First-principles data

Formula	Case	Method	Remark	Result
a free-standing (110) film of 8 cation layers cut from polar orthorhombic (Pca21) HfO2	polar axis c, at -3% biaxial strain, bare	r2SCAN+rVV10	this method missed its lab check; it may have no barrier to the lower form; only metastable	change from the bulk in the spacing between cation layers 1 and 2 (counted from the surface, mean of both faces) -15.2 %; change from the bulk in the spacing between cation layers 2 and 3 (counted from the surface, mean of both faces) 6.9 %; change from the bulk in the spacing between cation layers 3 and 4 (counted from the surface, mean of both faces) -4.5 %; change from the bulk in the spacing between cation layers 4 and 5 (counted from the surface, mean of both faces) 2.5 %
freestanding (10-10)-oriented α-Al2O3 (corundum structure, R-3c) film 13 cation layers thick	indices based on a 4.8 × 4.8 × 13.0 Å unit cell, bare surfaces	r2SCAN+rVV10	this method missed its lab check	change from the bulk in the spacing between cation layers 1 and 2 (counted from the surface, mean of both faces) 0.2 %; change from the bulk in the spacing between cation layers 2 and 3 (counted from the surface, mean of both faces) 7.1 %; change from the bulk in the spacing between cation layers 3 and 4 (counted from the surface, mean of both faces) -3.3 %; change from the bulk in the spacing between cation layers 4 and 5 (counted from the surface, mean of both faces) 2.3 %; change from the bulk in the spacing between cation layers 5 and 6 (counted from the surface, mean of both faces) -0.8 %; change from the bulk in the spacing between cation layers 6 and 7 (counted from the surface, mean of both faces) 0.3 %
a free-standing (110) film of 4 cation layers cut from rutile (P42/mnm) SnO2	2×1 cell, with 2 HCl taken up on each face per 43 Å² cell	r2SCAN+rVV10	not checked against measurements	change from the bulk in the spacing between cation layers 1 and 2 (counted from the surface, mean of both faces) -0.1 %; change from the bulk in the spacing between cation layers 2 and 3 (counted from the surface, mean of both faces) 0.0 %
a free-standing (010) film of 6 cation layers cut from polar orthorhombic (Pca21) ZrO2	polar axis c, with 4 H2O taken up on each face per 27 Å² cell	r2SCAN+rVV10	not checked against measurements; some molecules are loosely bound and turn easily; sensitive to the arrangement of H	change from the bulk in the spacing between cation layers 1 and 2 (counted from the face with the higher vacuum level) -1.0 %; change from the bulk in the spacing between cation layers 2 and 3 (counted from the face with the higher vacuum level) 0.1 %; change from the bulk in the spacing between cation layers 3 and 4 (counted from the face with the higher vacuum level) 0.4 %; change from the bulk in the spacing between cation layers 4 and 5 (counted from the face with the higher vacuum level) -0.7 %; change from the bulk in the spacing between cation layers 5 and 6 (counted from the face with the higher vacuum level) 5.2 %
isolated slab with 6 metal-atom layers built from bulk ferroelectric Pca21 Hf0.5Zr0.5O2 in the (001) orientation	polar axis c, Hf and Zr in alternate planes, with 2 × (O added as a peroxide) on each face per 26 Å² cell, faces named by its polarization as cut	r2SCAN+rVV10	not checked against measurements; the film left that phase as it relaxed, and what it became depends on the search	change from the bulk in the spacing between cation layers 1 and 2 (counted from the polarization's positive face) 3.5 %; change from the bulk in the spacing between cation layers 2 and 3 (counted from the polarization's positive face) 4.4 %; change from the bulk in the spacing between cation layers 3 and 4 (counted from the polarization's positive face) 4.2 %; change from the bulk in the spacing between cation layers 4 and 5 (counted from the polarization's positive face) 4.4 %; change from the bulk in the spacing between cation layers 5 and 6 (counted from the polarization's positive face) 3.9 %
Pbcn GeO2 (001) slab model (α-PbO2 prototype, 5 cation layers, no substrate)	indices based on a 4.3 × 5.3 × 4.8 Å unit cell, bare surfaces	r2SCAN+rVV10	this method missed its lab check	change from the bulk in the spacing between cation layers 1 and 2 (counted from the surface, mean of both faces) 0.6 %; change from the bulk in the spacing between cation layers 2 and 3 (counted from the surface, mean of both faces) 0.5 %
free-standing (100)-cut membrane of rutile-structured TiO2 (P42/mnm) comprising 6 cationic layers	2×2 supercell, 3 × (NH substituted for O) per 54 Å² cell on each surface	r2SCAN+rVV10	not checked against measurements; sensitive to the arrangement of H	change from the bulk in the spacing between cation layers 1 and 2 (counted from the face with the higher vacuum level) -4.2 %; change from the bulk in the spacing between cation layers 2 and 3 (counted from the face with the higher vacuum level) 1.2 %; change from the bulk in the spacing between cation layers 3 and 4 (counted from the face with the higher vacuum level) -0.3 %; change from the bulk in the spacing between cation layers 4 and 5 (counted from the face with the higher vacuum level) 1.3 %; change from the bulk in the spacing between cation layers 5 and 6 (counted from the face with the higher vacuum level) -4.2 %
cubic GaN (110) slab model (rock salt, Fm-3m, 16 cation layers, no substrate)	clean surface	r2SCAN+rVV10	this method missed its lab check	change from the bulk in the spacing between cation layers 1 and 2 (counted from the surface, mean of both faces) -0.1 %; change from the bulk in the spacing between cation layers 2 and 3 (counted from the surface, mean of both faces) 13.7 %; change from the bulk in the spacing between cation layers 3 and 4 (counted from the surface, mean of both faces) 18.8 %; change from the bulk in the spacing between cation layers 4 and 5 (counted from the surface, mean of both faces) -7.8 %; change from the bulk in the spacing between cation layers 5 and 6 (counted from the surface, mean of both faces) 4.0 %; change from the bulk in the spacing between cation layers 6 and 7 (counted from the surface, mean of both faces) -2.3 %
a free-standing (0001) film of 10 cation layers cut from layered hexagonal (P63/mmc) ZnO	indexed on a 3.4 × 3.4 × 4.4 Å cell, bare	r2SCAN+rVV10	this method missed its lab check	change from the bulk in the spacing between cation layers 1 and 2 (counted from the surface, mean of both faces) -2.2 %; change from the bulk in the spacing between cation layers 2 and 3 (counted from the surface, mean of both faces) 0.4 %; change from the bulk in the spacing between cation layers 3 and 4 (counted from the surface, mean of both faces) -0.2 %; change from the bulk in the spacing between cation layers 4 and 5 (counted from the surface, mean of both faces) -0.2 %; change from the bulk in the spacing between cation layers 5 and 6 (counted from the surface, mean of both faces) -0.2 %
(100)-oriented freestanding β-Ga2O3 (C2/m) film 6 cation layers thick	indexed on a 12.2 × 3.0 × 5.8 Å cell, 2×1 cell, with 2 × (O replaced by 2 F) on each face per 35 Å² cell	r2SCAN+rVV10	not checked against measurements	change from the bulk in the spacing between cation layers 1 and 2 (counted from the surface, mean of both faces) 0.5 %; change from the bulk in the spacing between cation layers 2 and 3 (counted from the surface, mean of both faces) -0.2 %; change from the bulk in the spacing between cation layers 3 and 4 (counted from the surface, mean of both faces) 0.0 %
(0001) slab in vacuum with 6 cation layers cleaved from bulk wurtzite AlN (space group P6_3mc)	2×2 slab, Cl⁻ on the positive side and H⁺ on the negative side, each at a coverage of 3 per 33 Å²	r2SCAN+rVV10	not checked against measurements	change from the bulk in the spacing between cation layers 1 and 2 (counted from the polarization's positive face) 1.3 %; change from the bulk in the spacing between cation layers 2 and 3 (counted from the polarization's positive face) 0.4 %; change from the bulk in the spacing between cation layers 3 and 4 (counted from the polarization's positive face) 0.4 %; change from the bulk in the spacing between cation layers 4 and 5 (counted from the polarization's positive face) 0.5 %; change from the bulk in the spacing between cation layers 5 and 6 (counted from the polarization's positive face) 0.6 %